Calculated properties

C16H10ZnN4O2 (P-1, no. 2), under uniaxial strain of -1.2% in the [100] direction by RS-DDH → computed bandgap 4.57 eV
I4 K3 Rb1 (Cmmm, no. 65) by hybrid DFT (HSE06) → cell volume per atom 47.2 Å³/atom